r²SCAN+rVV10 gives a surface Hf atom (bonded to 6 O, and to O of the adsorbate; 1.8 Å below the adsorbate-free surface's top heavy atom) beside intact adsorbed CF3COOH on (-111)-oriented monoclinic HfO₂ after surface hydroxylation (2.3 × 10¹⁴ terminal and 2.3 × 10¹⁴ bridging OH groups/cm²) (θ = 0.76 nm⁻²) (remark: at best metastable, as a reacted form is lower; a bond of the surface opens) a d_min(Hf–O) of 2.05 angstrom, a longest Hf–O bond length of 2.26 angstrom and a hafnium–oxygen bond distance to the adsorbate of 2.34 angstrom.